Simulation summary

[rev-vdW-DF2] reaction of 5 TiI4(g) with 23 SiH3N(CH3)2(g) to give Ti5Si3(s), 23 CH3NCH2(g), 20 SiH3I(g) and 16 H2(g) (remark: this method missed its lab check, putting depositions too far uphill): ZPE-uncorrected reaction energy (electronic energies only) = 36.72 eV, reaction Gibbs energy at 200 °C with all gaseous species at partial pressures of 1 bar = 12.14 eV, reaction Gibbs energy at 300 °C with all gaseous species at partial pressures of 1 bar = 7.96 eV, reaction Gibbs energy at 400 °C with all gaseous species at partial pressures of 1 bar = 3.75 eV
[r2SCAN+rVV10//rev-vdW-DF2] reaction Ni(iPr-amd)2(g) + 2 Al(CH3)2Cl(g) + 1/2 H2(g) → NiAl(s) + Al(CH3)Cl2(g) + 2 CH3CH(CH3)NC(CH3)NC(CH3)CH3(g) + 3 CH4(g), iPr-amd: N,N'-diisopropylacetamidinate (remark: this method missed its lab check, putting depositions too far uphill): ZPE-uncorrected reaction energy (electronic energies only) = -2.28 eV, reaction Gibbs energy at 200 °C with all gaseous species at partial pressures of 1 bar = -4.01 eV, reaction Gibbs energy at 300 °C with all gaseous species at partial pressures of 1 bar = -4.35 eV, reaction Gibbs energy at 400 °C with all gaseous species at partial pressures of 1 bar = -4.69 eV
[r2SCAN+rVV10//rev-vdW-DF2] the reaction TiCpCl3(g) + 4/3 NH3(g) → TiN(s) + CpH(g) + 1/6 N2(g) + 3 HCl(g) (remark: this method missed its lab check, putting depositions too far uphill): ZPE-uncorrected reaction energy (electronic energies only) = 2.45 eV, reaction Gibbs energy at 200 °C with all gaseous species at partial pressures of 1 bar = 1.01 eV, reaction Gibbs energy at 300 °C with all gaseous species at partial pressures of 1 bar = 0.78 eV, reaction Gibbs energy at 400 °C with all gaseous species at partial pressures of 1 bar = 0.56 eV
[optB88-vdW//rev-vdW-DF2] reaction NiCp(NO)(g) + 5/2 N2H4(g) → Ni(s) + 5 HCN(g) + 5 H2(g) + NO(g) (remark: this method missed its lab check, putting depositions too far uphill): ZPE-uncorrected reaction energy (electronic energies only) = 5.75 eV, reaction Gibbs energy at 200 °C with all gaseous species at partial pressures of 1 bar = -0.82 eV, reaction Gibbs energy at 300 °C with all gaseous species at partial pressures of 1 bar = -1.89 eV, reaction Gibbs energy at 400 °C with all gaseous species at partial pressures of 1 bar = -2.97 eV